Calculated properties

NiSi₂ (#225), random distribution of Ni on the Si sublattice, c = 5.8/100 per lattice site, or 9% relative to Si sites only by DFT (PBEsol) → shortest distance from Ni to the nearest Ni 2.34 Å, shortest distance from Ni to the nearest Si 2.20 Å, shortest distance from Si to the nearest Si 2.54 Å
HCHO* → CH₂* + O* on N/Ti-terminated TiN(100) by optB88-vdW//rev-vdW-DF2 (remark: the same calculation in rev-vdW-DF2 missed its lab check; the barrier may be too low, as DFT didn't follow the whole path) → activation barrier from the adsorbed reactant 0.94 eV, energy of the transition state relative to the gas-phase reactant -0.46 eV
isolated H⁰–Zn⁰ atom pair, lowest state identified, atoms colliding head-on, vs. initial relative kinetic energy by scalar-relativistic r2SCAN (remark: not checked against measurements) → distance of closest approach (at 1000 eV) 0.1608 Å, distance of closest approach (at 3000 eV) 0.0813 Å
Si, carbon interstitial paired with an oxygen interstitial (Cᵢ–Oᵢ), spin state with total moment 1 μB for defect charge +1 and 0 μB for defect charge 0 by HISS (remark: this method missed its lab check) → transition level above valence band (+1/0) 0.58 eV, transition level below conduction band (+1/0) 0.85 eV
a 4-atom Bi cluster on Ru(0001), lowest form found, unreacted with the surface by r2SCAN+rVV10 (remark: this method missed its lab check; a larger cell may hold a lower, longer shape) → binding energy per atom against isolated adatoms (positive if bound) 0.05 eV, energy to detach one atom as an isolated adatom 0.02 eV, binding energy per atom against free atoms (positive if bound) 4.35 eV, energy to split into adsorbed clusters of 2 and 2 atoms 0.03 eV
the gas-phase dissociative electron attachment e⁻ + FeH(CO)2 → FeH(CO)⁻ + CO by B2GP-PLYP-D3(BJ)//ωB97X-D3(BJ) (remark: not checked against measurements; a ground state's spin is unsure; spin-contaminated) → thermochemical threshold energy at 0 K 0.14 eV
AlN(0001) surface with 75% of the surface Al sites terminated by OH and 25% by H₂O, band of the O-H stretch of weakly hydrogen-bonded OH bonded to Al (the lower in wavenumber of 2 such; 5 modes per cell), 1.0 nm² supercell by r2SCAN+rVV10 (remark: the slab has an unscreened polarization field; noisy force constants) → harmonic wavenumber of the band's lowest mode 3683 cm-1, harmonic wavenumber of the band's highest mode 3744 cm-1, harmonic wavenumber (as seen by a field normal to the surface) 3717 cm-1, harmonic wavenumber (as seen by a field parallel to the surface) 3710 cm-1
loss of a C atom from CHC* to give CH* + C* on an Al-terminated θ-CuAl₂(001) slab by rev-vdW-DF2 (remark: not checked against measurements; the surface itself rearranges) → reaction energy (each species adsorbed separately) -0.58 eV